At the r2SCAN+D3(BJ) level, monoclinic SSe<sub>5</sub>TiZr<sub>2</sub> (space group Cm, no. 8) (under 2 GPa) shows a longest center-to-vertex distance in the S coordination polyhedron of 2.534 angstrom and a volumetric change of -5.104 %. At the DFT (r2SCAN) level, triclinic Cd<sub>2</sub>S<sub>5</sub>SeZn<sub>4</sub> (space group P1, no. 1) (uniaxial [001] strain of +2%) shows a longest center-to-vertex distance in the S coordination polyhedron of 2.556 angstrom and an average Poisson strain of -0.635 %. According to r2SCAN+D3(BJ), monoclinic S<sub>2</sub>Se<sub>4</sub>Sn<sub>3</sub> (space group Cm, no. 8) (+1.5% equibiaxial strain in (001)) has a longest center-to-vertex distance in the S coordination polyhedron of 2.627 angstrom and an ε<sub>⊥</sub> (normal to the (001) plane) of -1.192 %. According to DFT (r2SCAN), monoclinic Ge<sub>3</sub>SSe<sub>2</sub>Y<sub>6</sub> (space group C2/m, no. 12) (+1.5% equibiaxial strain in (001)) has a longest center-to-vertex distance in the S coordination polyhedron of 2.948 angstrom and an ε<sub>⊥</sub> (normal to the (001) plane) of -1.081 %. According to DFT (r2SCAN), orthorhombic AsCu<sub>3</sub>S<sub>4</sub> (-0.5% equibiaxial strain in (100)) has a longest center-to-vertex distance in the S coordination polyhedron of 2.303 angstrom and an ε<sub>⊥</sub> (normal to the (100) plane) of 0.413 %. According to DFT (PBEsol), monoclinic Ag<sub>2</sub>HgSSnTe<sub>3</sub> (space group Cm, no. 8) (under 4 GPa) has a longest center-to-vertex distance in the S coordination polyhedron of 2.732 angstrom and a volumetric change of -9.527 %. At the DFT (r2SCAN) level, orthorhombic Cd<sub>2</sub>S<sub>2</sub>Se<sub>3</sub>Zn<sub>3</sub> (space group Imm2, no. 44) (uniaxial [010] strain of -0.75%) shows a longest center-to-vertex distance in the S coordination polyhedron of 2.536 angstrom and an average Poisson strain of 0.234 %. According to r2SCAN+D3(BJ), HfZrS4 (space group P2/m) (-0.8% biaxial strain in the (001) plane) has a longest center-to-vertex distance in the S coordination polyhedron of 2.564 angstrom and an ε<sub>⊥</sub> (normal to the (001) plane) of 0.199 %. According to DFT (r2SCAN), orthorhombic CsCuS (space group Cmcm, no. 63) (uniaxial [010] strain of +2.4%) has a longest center-to-vertex distance in the S coordination polyhedron of 2.150 angstrom and an average Poisson strain of -0.795 %. According to DFT (r2SCAN), orthorhombic InS (space group Pnnm, no. 58) (-4.5% equibiaxial strain in (010)) has a longest center-to-vertex distance in the S coordination polyhedron of 2.549 angstrom and an ε<sub>⊥</sub> (normal to the (010) plane) of 1.942 %. At the hybrid DFT (HSE06) level, orthorhombic Bi<sub>2</sub>O<sub>2</sub>S (space group Pnnm, no. 58) shows a longest center-to-vertex distance in the S coordination polyhedron of 3.914 angstrom. According to HSE06+D3, monoclinic ordered In<sub>1.5</sub>Al<sub>0.5</sub>S<sub>3</sub> (space group Cm, no. 8) (under 4 GPa) has a longest center-to-vertex distance in the S coordination polyhedron of 2.849 angstrom and a volumetric change of -9.125 %.